First-principles data

Task: estimate the r²SCAN with half a core hole result for an O atom (neighbours Ga at 1.83 Å (which has 4 O), Zn at 1.92 Å (3 O), Zn at 1.92 Å (4 O); 2.86 Å from the defect) at an O vacancy (charge 0; the missing O was bonded to 1 Ga and 2 Zn; nearest metals Ga at 1.5 Å, Zn at 1.6 Å, Zn at 1.7 Å, Zn at 3.5 Å and Zn at 3.6 Å) in amorphous gallium-zinc oxide (1:1 Ga:Zn) (remark: such values missed their lab check; a learned potential made the glass).
Answer: O K-edge absorption onset shift relative to the same atom without the defect -0.48 eV and O K-edge absorption centroid shift relative to the same atom without the defect -0.06 eV

Task: estimate the r²SCAN with a full core hole result for an O atom (neighbours Ga at 1.85 Å (which has 3 O), Zn at 1.95 Å (4 O), In at 2.06 Å (6 O); 3.23 Å from the defect) at an O vacancy (charge 0; the missing O was bonded to 3 Ga; nearest metals Ga at 1.4 Å, Ga at 1.6 Å, Ga at 2.1 Å, Ga at 2.8 Å and Ga at 3.4 Å) in a-InGaZnO (In:Ga:Zn = 1:4:1) (remark: such values missed their lab check; a learned potential made the glass).
Answer: O K-edge absorption onset shift relative to the same atom without the defect -0.53 eV and O K-edge absorption centroid shift relative to the same atom without the defect 0.21 eV

Q: What does r²SCAN with half a core hole give for an O atom (neighbours Ga at 1.85 Å (which has 4 O), Ga at 1.88 Å (4 O), Zn at 1.96 Å (4 O); 3.54 Å from the defect) at an O vacancy (charge 0; the missing O was bonded to 1 Ga and 3 Zn; nearest metals Zn at 1.2 Å, Ga at 1.4 Å, Zn at 3.0 Å, Zn at 3.2 Å and Ga at 3.2 Å) in a-InGaZnO (In:Ga:Zn = 1:3:2) (remark: such values missed their lab check; a learned potential made the glass; includes a lasting rearrangement of the glass)?
A: The O K-edge absorption onset shift relative to the same atom without the defect is 0.09 eV and the O K-edge absorption centroid shift relative to the same atom without the defect is 0.47 eV.

Task: estimate the r²SCAN with a full core hole result for an O atom (neighbours In at 2.10 Å (which has 5 O), In at 2.17 Å (5 O), In at 2.26 Å (6 O), In at 2.35 Å (6 O); 2.31 Å from the defect) at an O vacancy (charge +2; the missing O was bonded to 2 In and 2 Ga; nearest metals In at 2.3 Å, Ga at 2.5 Å, In at 2.6 Å, Ga at 3.0 Å and Ga at 3.3 Å) in reduced-density amorphous InGaZnO4 (ρ = 5.53 g cm⁻³) (remark: such values missed their lab check; a learned potential made the glass).
Answer: O K-edge absorption onset shift relative to the same atom without the defect -0.34 eV and O K-edge absorption centroid shift relative to the same atom without the defect -0.47 eV

Q: What does r²SCAN with a full core hole give for an O atom (of a hydroxyl; neighbours Zn at 2.03 Å (which has 3 O), In at 2.23 Å (6 O); H at 0.985 Å; 0.98 Å from the defect) at interstitial H (charge +1; as a hydroxyl; nearest metals Zn at 2.4 Å, In at 2.6 Å, Zn at 2.8 Å, Ga at 3.2 Å and Ga at 3.4 Å) in a-InGaZnO (In:Ga:Zn = 3:2:1) (remark: such values missed their lab check; a learned potential made the glass)?
A: The O K-edge absorption onset shift relative to the same atom without the defect is 1.04 eV and the O K-edge absorption centroid shift relative to the same atom without the defect is 0.46 eV.

Q: What does r²SCAN with half a core hole give for an O atom (of a hydroxyl; neighbours Zn at 1.91 Å (which has 4 O), Zn at 1.95 Å (4 O), Zn at 2.07 Å (4 O); H at 1.017 Å; 1.02 Å from the defect) at interstitial H (charge +1; as a hydroxyl; nearest metals Zn at 2.2 Å, Zn at 2.4 Å, Zn at 2.5 Å, Ga at 2.7 Å and Zn at 2.9 Å) in amorphous gallium-zinc oxide (2:1 Ga:Zn) (remark: such values missed their lab check; a learned potential made the glass)?
A: The O K-edge absorption onset shift relative to the same atom without the defect is 2.06 eV and the O K-edge absorption centroid shift relative to the same atom without the defect is 1.28 eV.

Task: estimate the r²SCAN with a full core hole result for an O atom (of a hydroxyl; neighbours Zn at 2.01 Å (which has 4 O), Zn at 2.08 Å (5 O), In at 2.25 Å (5 O); H at 0.991 Å; 0.99 Å from the defect) at interstitial H (charge +1; as a hydroxyl; nearest metals Zn at 2.4 Å, In at 2.8 Å, Zn at 2.8 Å, Zn at 2.8 Å and In at 2.9 Å) in amorphous In-Zn oxide (In:Zn = 1:5) (remark: such values missed their lab check; a learned potential made the glass; includes a lasting rearrangement of the glass).
Answer: O K-edge absorption onset shift relative to the same atom without the defect 1.60 eV and O K-edge absorption centroid shift relative to the same atom without the defect 1.12 eV

Q: What does LAK with a full core hole on r²SCAN geometries give for the O atom (of those within 4 Å) whose 1s level changes most at an O vacancy (charge +2) in amorphous indium-gallium oxide (1:2 In:Ga) (remark: such values missed their lab check; a learned potential made the glass; some sites include a lasting rearrangement of the glass)?
A: The shift in the O K-edge onset energy relative to the same atom in the defect-free structure, highest value among 37 sites is 0.81 eV, the 1σ spread in the O K-edge onset shift across 37 sites is 0.57 eV, the O K-edge XAS onset shift versus the same atom in the defect-free cell, averaged over 8 sites with 3 Ga neighbours is 0.20 eV, the O K-edge XAS onset shift vs. the same atom without the defect (mean of the 5 sites with 2 In and 1 Ga nearest neighbors) is -0.60 eV, the O K-edge XAS onset shift vs. the same atom without the defect (mean of the 6 sites with 2 In and 2 Ga nearest neighbors) is 0.24 eV and the O K-edge XAS onset shift vs. the same atom without the defect (mean of the 16 sites with 1 In and 2 Ga nearest neighbors) is -0.05 eV.

Task: estimate the r²SCAN with half a core hole result for the O atom (of those within 4 Å) whose 1s level changes most at an O vacancy (charge +2) in amorphous indium-zinc oxide (1:2 In:Zn) (remark: such values missed their lab check; a learned potential made the glass; some sites aren't minima in HSE06; some sites include a lasting rearrangement of the glass).
Answer: shift in the O K-edge onset energy relative to the same atom in the defect-free structure, highest value among 31 sites 0.37 eV, 1σ spread in the O K-edge onset shift across 31 sites 0.35 eV, O K-edge XAS onset shift vs. the same atom without the defect (mean of the 3 sites with 2 In and 1 Zn nearest neighbors) -0.32 eV, O K-edge XAS onset shift vs. the same atom without the defect (mean of the 8 sites with 2 In and 2 Zn nearest neighbors) -0.16 eV, O K-edge XAS onset shift vs. the same atom without the defect (mean of the 10 sites with 1 In and 3 Zn nearest neighbors) -0.13 eV and O K-edge XAS onset shift versus the same atom in the defect-free cell, averaged over 5 sites with 4 Zn neighbours -0.40 eV

Q: What does r²SCAN with a full core hole give for an O atom (of a hydroxyl; neighbours In at 2.18 Å (which has 5 O), In at 2.30 Å (6 O), In at 2.63 Å (6 O); H at 0.978 Å; 0.98 Å from the defect) at interstitial H (charge +1; as a hydroxyl; nearest metals Zn at 2.7 Å, In at 2.7 Å, In at 2.9 Å, Zn at 3.0 Å and In at 3.2 Å) in amorphous In-Zn oxide (In:Zn = 2:1) (remark: such values missed their lab check; a learned potential made the glass)?
A: The O K-edge absorption onset shift relative to the same atom without the defect is 1.94 eV and the O K-edge absorption centroid shift relative to the same atom without the defect is 0.86 eV.

Q: What does r²SCAN with half a core hole give for an O atom (neighbours Ga at 1.86 Å (which has 4 O), Ga at 1.89 Å (4 O), Ga at 1.98 Å (3 O); 3.29 Å from the defect) at an O vacancy (charge 0; the missing O was bonded to 2 In, 1 Ga and 1 Zn; nearest metals In at 1.7 Å, Ga at 1.8 Å, In at 2.7 Å, Zn at 2.7 Å and Ga at 3.6 Å) in a-InGaZnO (In:Ga:Zn = 3:1:2) (remark: such values missed their lab check; a learned potential made the glass)?
A: The O K-edge absorption onset shift relative to the same atom without the defect is -0.71 eV and the O K-edge absorption centroid shift relative to the same atom without the defect is -0.31 eV.

Q: What does r²SCAN with a full core hole give for a hydroxyl's O at interstitial H (charge +1) in a-InGaZnO (In:Ga:Zn = 2:1:3) (remark: such values missed their lab check; a learned potential made the glass; some sites include a lasting rearrangement of the glass)?
A: The edge-onset shift of the O K-edge X-ray absorption, same atom with versus without the defect, mean over 5 sites bonded to 1 In, 1 Ga and 1 Zn is 1.61 eV, the O K-edge XAS onset shift vs. the same atom without the defect (mean of the 5 sites with 1 In and 2 Zn nearest neighbors) is 1.82 eV, the O K-edge XAS onset shift versus the same atom in the defect-free cell, averaged over 5 sites with 3 Zn neighbours is 2.01 eV, the defect-induced shift of the O K-edge XANES centroid for the same atom (mean of 29 sites) is 0.96 eV, the shift in the center of gravity of the O K-edge absorption spectrum relative to the same atom in the defect-free structure, lowest value among 29 sites is 0.39 eV and the shift in the centre of gravity of the O K-edge absorption with respect to the same atom in the absence of the defect, maximum across 29 sites is 1.40 eV.

Task: estimate the r²SCAN with a full core hole result for an O atom (neighbours Ga at 1.91 Å (which has 4 O), In at 2.25 Å (5 O), In at 2.26 Å (5 O), In at 2.53 Å (6 O); 3.18 Å from the defect) at an O vacancy (charge +2; the missing O was bonded to 2 In and 2 Ga; nearest metals Ga at 2.3 Å, In at 2.3 Å, Ga at 2.4 Å, In at 2.6 Å and Ga at 3.4 Å) in amorphous In-Ga oxide (In:Ga = 3:1) (remark: such values missed their lab check; a learned potential made the glass; includes a lasting rearrangement of the glass).
Answer: O K-edge absorption onset shift relative to the same atom without the defect 0.62 eV and O K-edge absorption centroid shift relative to the same atom without the defect -0.24 eV

Q: What does r²SCAN with a full core hole give for an O atom (neighbours Ga at 1.83 Å (which has 4 O), Ga at 1.89 Å (4 O), Ga at 2.14 Å (5 O); 1.45 Å from the defect) at an O vacancy (charge +2; the missing O was bonded to 1 In and 2 Ga; nearest metals Ga at 1.7 Å, Ga at 2.3 Å, In at 2.5 Å, Ga at 3.0 Å and Ga at 3.2 Å) in amorphous indium-gallium oxide (1:5 In:Ga) (remark: such values missed their lab check; a learned potential made the glass)?
A: The O K-edge absorption onset shift relative to the same atom without the defect is -0.50 eV and the O K-edge absorption centroid shift relative to the same atom without the defect is -0.38 eV.

Q: What does r²SCAN with half a core hole give for an O atom (neighbours Ga at 1.90 Å (which has 3 O), In at 2.15 Å (6 O), In at 2.20 Å (5 O); 3.25 Å from the defect) at an O vacancy (charge 0; the missing O was bonded to 2 Ga and 1 Zn; nearest metals Ga at 1.6 Å, Ga at 1.7 Å, Zn at 2.7 Å, Ga at 3.4 Å and Zn at 3.5 Å) in a-InGaZnO (In:Ga:Zn = 2:3:1) (remark: such values missed their lab check; a learned potential made the glass)?
A: The O K-edge absorption onset shift relative to the same atom without the defect is -0.48 eV and the O K-edge absorption centroid shift relative to the same atom without the defect is 0.00 eV.

Q: What does LAK with a full core hole on r²SCAN geometries give for an O atom (neighbours Ga at 1.89 Å (which has 4 O), Zn at 2.00 Å (4 O), Zn at 2.04 Å (3 O), Zn at 2.11 Å (5 O); 2.8 Å from the defect) at an O vacancy (charge +2; the missing O was bonded to 1 Ga and 3 Zn; nearest metals Zn at 2.1 Å, Zn at 2.3 Å, Zn at 2.5 Å, Ga at 3.1 Å and Zn at 3.3 Å) in amorphous gallium-zinc oxide (1:2 Ga:Zn) (remark: such values missed their lab check; a learned potential made the glass; includes a lasting rearrangement of the glass)?
A: The O K-edge absorption onset shift relative to the same atom without the defect is 0.06 eV and the O K-edge absorption centroid shift relative to the same atom without the defect is 0.33 eV.

Task: estimate the r²SCAN with a full core hole result for an O atom (neighbours Ga at 1.80 Å (which has 3 O), Zn at 2.06 Å (4 O), Zn at 2.11 Å (4 O), Zn at 2.16 Å (4 O); 2.41 Å from the defect) at an O vacancy (charge +2; the missing O was bonded to 2 Ga and 1 Zn; nearest metals Ga at 1.9 Å, Zn at 2.2 Å, Zn at 3.3 Å, Zn at 3.5 Å and Zn at 3.5 Å) in amorphous Ga-Zn oxide (Ga:Zn = 1:5) (remark: such values missed their lab check; a learned potential made the glass; includes a lasting rearrangement of the glass).
Answer: O K-edge absorption onset shift relative to the same atom without the defect -1.12 eV and O K-edge absorption centroid shift relative to the same atom without the defect -0.04 eV

Q: What does r²SCAN with half a core hole give for an O atom (neighbours In at 2.11 Å (which has 6 O), In at 2.13 Å (6 O), In at 2.20 Å (5 O), In at 2.35 Å (6 O); 2.3 Å from the defect) at an O vacancy (charge +2; the missing O was bonded to 4 In; nearest metals In at 2.1 Å, In at 2.3 Å, In at 2.6 Å, In at 2.7 Å and In at 3.3 Å) in amorphous In2O3 (remark: such values missed their lab check; a learned potential made the glass)?
A: The O K-edge absorption onset shift relative to the same atom without the defect is 0.07 eV and the O K-edge absorption centroid shift relative to the same atom without the defect is 0.22 eV.

Q: What does LAK with a full core hole on r²SCAN geometries give for an O atom (of a hydroxyl; neighbours Zn at 2.13 Å (which has 4 O), In at 2.24 Å (6 O), In at 2.40 Å (5 O); H at 0.990 Å; 0.99 Å from the defect) at interstitial H (charge +1; as a hydroxyl; nearest metals Zn at 2.2 Å, In at 2.6 Å, In at 2.7 Å, In at 2.7 Å and In at 2.9 Å) in amorphous indium-zinc oxide (1:1 In:Zn) (remark: such values missed their lab check; a learned potential made the glass)?
A: The O K-edge absorption onset shift relative to the same atom without the defect is 1.83 eV and the O K-edge absorption centroid shift relative to the same atom without the defect is 0.83 eV.